Task: estimate the TPSS result for the strontium calcium magnesium germanide SrCaMg8Ge6 (I4/mmm).
Answer: density of states within about 0.4 eV of the Fermi level 0.201 states/eV per atom

Q: What does HSE06 give for In5PAs4(100) (Imm2) (slab thickness = 8.6 Å)?
A: The theoretical band gap is 1.56 eV.

Task: estimate the PBEsol result for Br at the Se position (BrSe) (site 2 of 3) in a sheet of Hf2PtSe3Te3 (sublattice concentration 1/9) (remark: doubtful).
Answer: work function 5.02 eV

Q: What does r²SCAN give for the tantalum cobalt boride Ta2Co6B (Fm-3m)?
A: The energy of formation is -0.18 eV/atom.

Task: estimate the HSE06 result for the neutral S vacancy (VS) (site 5 of 8) in zirconium tin platinum sulfide ZrSnPt2S8 (P3m1) (36 atoms per supercell).
Answer: theoretical widest gap near the Fermi level 0.411 eV and theoretical gap between filled and empty levels 0.411 eV

Task: estimate the HSE06 result for Sr5Se4Te(100) (I4/m) (slab thickness = 19.9 Å).
Answer: theoretical smallest direct gap 2.945 eV

Q: What does r²SCAN give for a neutral Ru vacancy in Sr2RuRhGe2 (P-4m2) (24-atom cell)?
A: The density of states within about 0.4 eV of the Fermi level is 0.540 states/eV per atom.

Q: What does r²SCAN give for VMoNi8 (P4/m)?
A: The volume is 11.1 Å³/atom.

Task: estimate the PBEsol result for Se at the Te position (SeTe) (8-fold site) in strontium telluride SrTe2 (Pnma) (with 6.25% selenium).
Answer: theoretical widest gap near the Fermi level 0.537 eV and theoretical gap between filled and empty levels 0.537 eV

Q: What does rMS-RPBEl give for a neutral Ar interstitial in SrPt5 (P6/mmm) (36-atom cell, Sr-rich) (remark: doubtful: it includes the strain energy of another functional's geometry)?
A: The defect formation energy is 4.89 eV.

Q: What does HISS give for the (10-11) surface of Ti-Ni compound Ti7Ni6 (R-3m) (slab thickness = 12.3 Å)?
A: The density of states within about 0.2 eV of the Fermi level is 0.708 states/eV per atom.

Task: estimate the HSE06 result for the Co-Ni-Pt-Pd compound CoNi2Pt2Pd (I-4m2).
Answer: density of states within about 0.4 eV of the Fermi level 0.436 states/eV per atom, spin polarisation near the Fermi level -31.39 % and largest spin moment on one atom 2.280 μB

Task: estimate the MS0 result for the (10-10) surface of Mg3Y2Au4 (P-3m1) (4.1 Å film) (remark: doubtful: it includes the strain energy of another functional's geometry).
Answer: surface energy 1.18 J/m2

Task: estimate the HSE06 result for B at the C position (BC) in FeAg3C6N6 (P-31m) (sublattice concentration 1/12).
Answer: net spin moment of the cell 1 μB and largest spin moment on one atom 0.974 μB

Q: What does PBEsol+DMFT give for the Co-Pt compound CoPt5 (Cmmm)?
A: The largest lasting moment of a d shell in the paramagnet is 1.793 μB, the largest instantaneous moment of a d shell is 1.998 μB and the mass enhancement of the quasiparticles is 2.850.

Task: estimate the HSE06 result for MgZnHg2STe3 (Amm2).
Answer: volume 30.7 Å³/atom

Q: What does r²SCAN give for KAg3ZrSe3S (R3m)?
A: The density is 4.597 g/cm³, the mean distance to the nearest neighbour is 2.574 Å, the lattice constant a is 8.772 Å, the lattice constant c is 11.76 Å, the mean distance from Se to its 5 nearest neighbours is 2.778 Å and the mean distance from S to its 5 nearest neighbours is 2.627 Å.

Q: What does r2SCAN+SOC give for the (110) surface of Ta-Nb-Mo compound TaNb2Mo3 (P4/mmm) (slab thickness = 4.5 Å)?
A: The density of states within about 0.2 eV of the Fermi level is 1.219 states/eV per atom.

Q: What does r2SCAN+D3(BJ) give for the strontium calcium oxide Sr5CaO6 (C2/m)?
A: The volume is 16.4 Å³/atom.

Q: What does PBEsol give for Ga at the Si position (GaSi) (site 3 of 5) in Ge2Si5C (P3m1) (sublattice concentration 1/20)?
A: The density of states within about 0.4 eV of the Fermi level is 0.121 states/eV per atom.

Q: What does N12 give for ZrVSnSe6 (Cm) (remark: doubtful: it includes the strain energy of another functional's geometry)?
A: The energy of formation is -0.66 eV/atom.

Q: What does HSE06+D3(BJ) give for Zn at the Al position (ZnAl) (next to 1 In and 3 Se) in indium gallium aluminum selenide InGa2AlSe4 (P3m1) (sublattice concentration 1/6) (remark: doubtful)?
A: The net spin moment of the cell is 0.500 μB and the largest spin moment on one atom is 0.077 μB.

Q: What does PBEsol give for Zr2Ni2GeSb (I-42d)?
A: The volume is 17.5 Å³/atom.

Task: estimate the r2SCAN+D3(BJ) result for the (010) surface of indium gallium arsenide InGa4As5 (Cm) (slab thickness = 6.1 Å).
Answer: electron affinity 4.65 eV